| Compound | Space group | System | Functional | Remark | Result |
|---|---|---|---|---|---|
| hexagonal GaN | - | beryllium incorporated on the gallium sublattice neighboring zinc incorporated on the gallium sublattice, net spin moment: 1 μB for charge +1, 0 μB for charge 0 | DD-r²SCAN | one charge is never the lowest (negative U) | ΔQ in the one-dimensional configuration coordinate diagram (+1/0) 2.01 amu^½ Å; maximum atomic displacement between charge states +1 and 0 0.18 angstrom |
| R3m InGaZnO4 with Zr substituted for 4% of the Zn atoms (4.9×10²⁰ cm⁻³) | - | crystalline, Ga and Zn in distinct layers, ordered neutral dopants, lattice constants fixed at pristine r2SCAN values, SOC neglected | DFT-r2SCAN | not checked against measurements | doped-to-undoped band velocity ratio at the Fermi surface, corrected for supercell band folding 1; Bloch character of the unfolded band at the Fermi energy 98 %; site-projected band weight on Zr (Fermi surface) 0.2 %; replaced-atom character of the undoped band at the Fermi surface 0.3 % |
| zincite (ZnO) | - | gold incorporated on the zinc sublattice, off-centre Au configuration, q = +1, n_def = 1 × 10^20 cm^-3, phonon–electron scattering omitted | PBEsol (partly with r²SCAN force constants) + T-matrix and Boltzmann transport | the same calculation in r2SCAN missed its lab check on dopants that give free carriers; the defect's scattering is probably a little low; the longest shear waves are probably too slow; sensitive to a small gap between the defect's levels | average phonon-defect scattering rate at 0.5 THz due to force-constant changes only 0.027 ns⁻¹; average phonon-defect scattering rate at 1 THz due to force-constant changes only 0.39 ns⁻¹ |
| thermal ALD of MoSi2 on Si-terminated hexagonal MoSi2(10-11) from MoO2Cl2, then SiH2I2 | - | doses: 10 Pa for 2 s then 100 Pa for 10 s, with 5 s purges | a mean-field microkinetic model on r²SCAN+rVV10//rev-vdW-DF2 (worse than guessing on published processes) | this model missed its lab check; some by-products' volatility is assumed; saturation is unsure, as dense layers rebuild the surface; no growth of MoSi2, with solid SiO2 favoured; that may be false, as this functional puts deposition too far uphill | net Mo gain per ALD cycle at a substrate temperature of 100 °C 0.00 atoms/nm²; net Si gain per ALD cycle at a substrate temperature of 100 °C 0.00 atoms/nm²; net Mo gain per ALD cycle at a substrate temperature of 200 °C 0.00 atoms/nm²; net Si gain per ALD cycle at a substrate temperature of 200 °C 0.0089 atoms/nm²; net Mo gain per ALD cycle at a substrate temperature of 300 °C 0.00 atoms/nm²; net Si gain per ALD cycle at a substrate temperature of 300 °C 0.00 atoms/nm² |
| non-crystalline In–Ga–Zn oxide with [In]:[Ga]:[Zn] = 2:2:1 | - | O atom (neighbours Ga at 1.94 Å (which has 5 O), In at 2.05 Å (4 O), In at 2.17 Å (6 O), In at 2.34 Å (6 O)), undefected host, quenched structure no. 7, broadening width 1 eV, energies corrected to reproduce the experimental peak in ZnO | r²SCAN with half a core hole | such values missed their lab check; a learned potential made the glass | O K-edge absorption onset at a cross section of 0.25 Mb 531.69 eV; normalized first moment of the O K-edge XAS spectrum over 528–548 eV 538.70 eV; O K-edge XAS peak position (1st of 2 peaks) 534.1 eV; hν at the 2nd of 2 O K-edge absorption maxima 539.2 eV |
| monoclinic ZrO2 | - | nitrogen incorporated on the oxygen sublattice neighboring titanium incorporated on the zirconium sublattice, charge 0, spin 1/2, on the O site with 3 Zr at a mean 2.09 Å, about C1 symmetry, nucleus: Zr with 6 O at 2.03 to 2.28 Å and 1 N at 2.24 Å, 2.24 Å from the atom with the most spin | DFT-HSE06 | not checked against measurements; this charge is never the stable one | e²qQ/h (⁹¹Zr) -28.2 MHz; asymmetry parameter of the electric-field-gradient (EFG) tensor 0.37 |
| Si0.5Ge0.5(100)-(2×1) slab whose dimer atoms each carry one Cl | - | Si atom (in SiH3; bonded to 3 H, and to Ge of the surface) of reacted Si2H6 (split into ClH3Si (with Cl from the slab, with no bond to the surface) and SiH3 (on Ge)), adsorption density 0.82 nm⁻² | PBEsol ΔSCF on r²SCAN+rVV10 geometries | not checked against measurements; one random arrangement of the alloy; other products may be lower | chemical shift ΔE_b of the silicon 2p3/2 binding energy relative to silicon bonded to 3 hydrogen atoms and to silicon in Si2H6 vapour -1.15 eV |
| Co | Fm-3m | free-standing 1 nm diameter [100] nanowire, 26 atoms per repeat | RPBE on rescaled PBEsol geometries | a lower magnetic state may have been missed | max. site magnetic moment 1.94 Bohr magnetons; minimum local magnetic moment (negative if antiparallel to the largest) 1.68 Bohr magnetons; sum of local magnetic moments per 26-atom cell 46.82 Bohr magnetons |
| amorphous HfO2 surface with F at an areal density of 6.7 atoms/nm² | - | C atom (bonded to 2 H, C and S) of intact adsorbed EtSH, adsorption density 0.84 nm⁻² | PBEsol ΔSCF on r²SCAN+rVV10 geometries | not checked against measurements; one small patch, and a learned potential made the glass; the surface is metastable, as it has a lower form | CLS of C 1s relative to C bonded to 2 H, C and S in ethanethiol vapour -0.13 eV |
| hydrogenated amorphous silicon carbonitride (SiCN:H) with 21% H (modelled as Si46N32C26H28) | - | reaction Si-N + H2 → Si-H + H-N of one molecule with one Si-N bond, lowest found in a search over such bonds | rev-vdW-DF2 on r²SCAN+rVV10 geometries | barely checked against measurements; the glass is a bond-switching model; this glass's gap and easiest reactions may be those of defects; probably about 0.2 eV too low, to judge by coupled cluster on molecules | saddle-point energy (isolated molecule + pristine glass taken as zero) 1.30 eV |
| oxidation of the Si–H bond of SiF3-H in aqueous H2O2/NH3 solution | - | nonconcerted oxidation, 3 additional explicit H₂O, 1 M preformed etchant complex | r²SCAN-D4/SMD//B3LYP-D4 | this method missed its lab check | Δ‡G at 25 °C (greatest increase from the reactants or any preceding local minimum, counting those off the path) 33.9 kJ mol⁻¹; log10 of the Eyring rate constant per bond (s⁻¹) at 25 °C and 1 M preassociated etchant 6.9 |
| loss of one H atom from adsorbed (CH3)3CNH2 to the Ru(0001) surface, leaving CH3C(CH2)(CH3)NH2* and H*, at a PF3 precoverage of 2.9 per nm² | - | 1.02 nm² of surface per periodic cell | harmonic transition-state theory on rev-vdW-DF2 | this method missed its lab check on clean surfaces' barriers; may be too fast, as any rise to the separated fragments isn't counted | log10 of the rate constant of the forward reaction in s⁻¹ at 200 °C 6.0; log10 of the rate constant of the forward reaction in s⁻¹ at 300 °C 7.1; log10 of the rate constant of the forward reaction in s⁻¹ at 400 °C 7.8 |
| otherwise unpassivated AlN(10-10) surface | - | reaction Ga(CH3)2* → GaCH3* + CH3* (decomposition of an adsorbed fragment; the group's CH3 moves to a surface Al atom that is three or more bonds from its site, and its Ga atom bonds to a surface N atom that is two bonds from its site) at two bonded surface atoms (Al-H and N-Ga(CH3)2), cell cross-section 1.23 nm² parallel to the surface | HSE06-D3(BJ)//r²SCAN+rVV10 | not checked against measurements | reaction energy, E(products) − E(reactants) -0.02 eV; ΔE_r (product at best site found) -0.22 eV |
| amorphous indium zinc oxide with an atomic In:Zn ratio of 5:1 | - | In atom (bonded to 6 O; 3.92 Å from the defect) at an O vacancy holding one H (charge +1; as H on metal; the missing O was bonded to 3 In; nearest metals In at 1.9 Å, In at 2.0 Å, In at 2.1 Å, Zn at 3.5 Å and In at 3.5 Å) | DFT-r2SCAN | not checked against measurements; a learned potential made the glass; without the cell's charged background, about 0.2 eV higher per unit of positive charge; with the core hole its sign may differ | In 1s BE shift (initial state only) vs. mean In BE of the defect-free film -0.27 eV; defect-induced initial-state shift in the In 1s binding energy of the same atom -0.31 eV |
| diamond cubic Si | Fd-3m | N on Si's site next to S on Si's site, charge 0, spin 1/2, about C3v symmetry, nucleus: Si with 1 N at 1.83 Å and 3 Si at 2.36 to 2.42 Å, 4.58 Å from the atom with the most spin, mean of 3 alike | DFT-HSE06 | the cell is far too small for this state; sensitive to the k-mesh | spin-up minus spin-down electron count in the atom's Voronoi cell 0.019 electrons; s contribution to the site's PAW-sphere spin magnetisation 0.001 electrons; site-projected net spin of p character (PAW sphere) 0.003 electrons; d-orbital spin population in the atom's PAW sphere 0.001 electrons |
| amorphous indium gallium oxide with an atomic In:Ga ratio of 1:5 | - | O atom (bonded to 1 In and 2 Ga; 3.02 Å from the defect) at an O vacancy holding one H (charge -1; as H on metal; the missing O was bonded to 1 In and 2 Ga; nearest metals Ga at 1.4 Å, Ga at 1.6 Å, In at 2.4 Å, Ga at 2.9 Å and Ga at 3.4 Å) | DFT-r2SCAN | not checked against measurements; a learned potential made the glass; metals trap two of the electrons, and in HSE06 such forms are almost never as stable as charge +1; without the cell's charged background, about 0.2 eV higher per unit of positive charge; with the core hole its sign may differ | O 1s BE shift (initial state only) vs. mean O BE of the defect-free film -0.22 eV; defect-induced initial-state shift in the O 1s binding energy of the same atom -0.20 eV |
| Cl interstitial in amorphous In-Zn-O (In:Zn = 2:1) | - | average over sites | HSE06 (relaxed in HSE06) | a learned potential made the glass; not checked against measurements; a lower hop is often missed; one hop doesn't show how mobile it is | minimum single-hop activation energy for Cl migration, q = -1 1.38 eV |
| the aqueous cleavage of the Si-Si bond of SiHF-Si on an edge of a ten-atom cage cut from silicon and capped with H, as on a (100) face (a cluster model of silicon) by NH2O⁻ | - | 3 further explicit waters, etchant at 1 mol/L, associative path | PBE0-D3(BJ)/SMD//B3LYP-D4 | this method missed its lab check | Gibbs free energy of association of the separated reactants into the reactant complex at 25 °C 24.2 kJ mol⁻¹; ΔG of the first intermediate (adduct) vs. separated reactants at 25 °C -33.1 kJ mol⁻¹; G(TS2) − G(separated reactants) for the Si–O bond-forming and H-transfer step at 25 °C 13.9 kJ mol⁻¹; second-intermediate free energy referenced to the free reactants (adduct, 25 °C) -6.8 kJ mol⁻¹; ΔG_rel(TS3) vs. separated reactants, Si-Si dissociation, 25 °C -5.0 kJ mol⁻¹; Gibbs free energy of intermediate 3 (bond cleaved, new group on the central atom) relative to the separated reactants at 25 °C -23.5 kJ mol⁻¹ |
| non-crystalline In–Ga–Zn oxide with [In]:[Ga]:[Zn] = 3:1:1 | - | Zn atom (bonded to 4 O; 4.00 Å from the defect) at an O vacancy holding two H (charge +2; as one H on metal and a hydroxyl; the missing O was bonded to 4 In; nearest metals In at 2.1 Å, In at 2.5 Å, In at 2.6 Å, In at 3.1 Å and In at 3.7 Å) | DFT-r2SCAN | not checked against measurements; a learned potential made the glass; without the cell's charged background, about 0.2 eV higher per unit of positive charge; with the core hole its sign may differ | Zn 1s BE shift (initial state only) vs. mean Zn BE of the defect-free film 0.47 eV; defect-induced initial-state shift in the Zn 1s binding energy of the same atom 0.41 eV |
| O vacancy with 2 H atoms added near the interface between orthorhombic Hf0.5Zr0.5O2(100) and amorphous SiO2 | - | depth into orthorhombic Hf0.5Zr0.5O2 from interface 1: 3.0 Å | DFT-r2SCAN | one site in one model; one charge is only metastable; the same calculation in HSE06 missed its lab check | CTL (-1/-2) relative to the o-Hf0.5Zr0.5O2 VBM 4.49 eV |
| β-Si3N4(0001) with NH2 at 6.0 × 10¹⁴ cm⁻² and NH at 6.0 × 10¹⁴ cm⁻² | - | reaction N-H* + Sn(tBu)(NMe2)3 → N-Sn(tBu)(NMe2)2* + HNMe2 (first ligand exchange), calculated in a cell of 1.50 square nanometers | rev-vdW-DF2//r²SCAN+rVV10 | not checked against measurements | energy of adsorption of the unreacted species (exothermic taken as negative) -0.92 eV; ΔE_rxn (separated reactants → separated products) -0.58 eV; E(adsorbed products before desorption) − E(separated reactants) 0.15 eV |
| periclase (MgO) | - | sodium incorporated on the magnesium sublattice neighboring an oxygen-site vacancy, charge 0, spin 1/2, about C4v symmetry, nucleus: Na with 5 O at 2.21 to 2.22 Å, part of the defect, 4.27 Å from the atom with the most spin | DFT-HSE06 | - | ²³Na quadrupolar coupling constant C_Q 4.26 MHz; asymmetry parameter of the electric-field-gradient (EFG) tensor 0.00; spin-up minus spin-down electron count in the atom's Voronoi cell 0.107 electrons; s contribution to the site's PAW-sphere spin magnetisation 0.005 electrons; site-projected net spin of p character (PAW sphere) 0.007 electrons |
| loss of one H atom from adsorbed CH3CH2I to the Mo(110) surface, leaving CH3CHI* and H*, at a PF3 precoverage of 3.6 per nm² | - | 1.12 nm² of surface per periodic cell | optB88-vdW//rev-vdW-DF2 | the same calculation in rev-vdW-DF2 missed its lab check on clean surfaces' barriers; the path may rise further; any barrier to entering the layer is left out; only an estimate, as no saddle converged; further bonds break past the saddle; the top lies below the separated reactants or products | transition-state energy relative to the gas-phase reactant -1.10 eV |
| MgZn7Se8 | F-43m | B on Se's site, an ordered alloy, on the 16e site with 4 Zn neighbours at a mean 2.47 Å | DFT-r2SCAN | the spin is unsure | number of unpaired electrons in the +3 charge state 0.0; number of unpaired electrons in the 0 charge state 1; number of unpaired electrons in the -2 charge state 1; local magnetic moment on the B atom in charge state 0, within its PAW sphere 0.25 Bohr magnetons; local magnetic moment on the B atom in charge state -2, within its PAW sphere 0.24 Bohr magnetons |
| gas-phase conversion of AlF3 to AlBrF2 via protonolysis by HBr with release of HF | - | - | ωB97M-V//ωB97X-D3(BJ) | - | enthalpy change from reactants to products at 298 K 25.8 kJ mol⁻¹; ΔG_r at 1 bar and 100 °C 22.8 kJ mol⁻¹; ΔG_r at 1 bar and 200 °C 22.0 kJ mol⁻¹; ΔG_r at 1 bar and 300 °C 21.1 kJ mol⁻¹; ΔG_r at 1 bar and 400 °C 20.2 kJ mol⁻¹ |
| amorphous indium gallium oxide with an atomic In:Ga ratio of 1:1 | - | O atom (bonded to 2 In and 1 Ga; 3.73 Å from the defect) at an O vacancy holding two H (charge 0; as two H on metals; the missing O was bonded to 3 Ga; nearest metals Ga at 1.6 Å, Ga at 2.1 Å, Ga at 2.4 Å, In at 3.3 Å and Ga at 3.4 Å) | LAK on r²SCAN geometries | such values missed their lab check; a learned potential made the glass; includes a lasting rearrangement of the glass | ¹⁷O quadrupolar coupling constant C_Q 4.37 MHz |
| O vacancy with added 2 H near the interface of amorphous Al2O3 on SnO(001) | - | SnO side of interface 1, d = 2.7 Å | HSE06+D3(BJ) | one site in one model; the passivant doesn't stay bonded at the defect | net spin magnetic moment in charge state +2 0.00 Bohr magnetons |
| zinc blende polymorph of Zn0.67Mg0.33O with an anion-site Se fraction of 8.33% | - | stress-free, Zn32Mg16O44Se4 SQS supercell, one configuration | DFT (LDA) | not checked against measurements | a-axis lattice parameter 4.581 angstrom |
| HCl-dosed α-quartz SiO2(0001) (9.7 geminal silanols nm⁻², 5.6 HCl nm⁻²) | - | one impact of a neutral 25 eV Ar atom, incident along the normal, on a line that passes 1.41 Å from Cl 2.6 Å above the top and 1.92 Å from H 2.7 Å above the top, slab at 0 K | r²SCAN+rVV10 on r²SCAN geometries | not checked against measurements; a longer run might end differently; one trajectory, not a mean; too near zero to tell its sign | ΔE from the pre-impact slab and free projectile to the relaxed slab and everything that left it, at rest 0.69 eV |
| amorphous Si2N2O with 1.7 NH2, 3.4 OH and 3.4 NH per nm² | - | surface Si atom (bonded to O and 2 N, and to O of the adsorbate; 1.5 Å below the adsorbate-free surface's top heavy atom) beside reacted O2 (split into O (on N) and O (on Si)), coverage 0.85 per nm² | HSE06 ΔSCF on r²SCAN+rVV10 geometries | its lab check passed, but had no case like this; one small patch, and a learned potential made the glass; the surface is metastable, as it has a lower form; other products may be lower | Si 2p3/2 binding energy (referenced to the vacuum level of the adsorbate-free surface, calibrated to one measured line) 106.46 eV; Si 2p3/2 binding energy shift relative to the substrate peak -0.25 eV |
| initially adsorbate-free 4H-SiC(11-20) bearing 11.2 adsorbed HCl per nm² | - | simulation cell with a 1.07 nm² cross-section parallel to the surface | rev-vdW-DF2//r²SCAN+rVV10 | a rebuilt layer, which a real surface needn't reach; r2SCAN+rVV10 missed its lab check on level shifts | shift of the vacuum level from the unmodified surface, relative to the potential deep in the slab 0.75 eV |
| second transition state for cleavage of the W–O bond in the WO3 cluster model WO2(OH)-OWO2OH by HF2⁻ in water | - | 1 further explicit water, etchant at 1 mol/L, a path on which the metal first binds the new group; at this point: W-F forms and H transfer | ωB97M-V/SMD//B3LYP-D4 | - | Wiberg bond order (WBO) of the tungsten–oxygen bond to the leaving group 0.29; IAO partial charge of the central W 2.09 e; IAO-derived partial atomic charge on the O being displaced -0.81 e; WBI of the forming W–F bond 0.17 |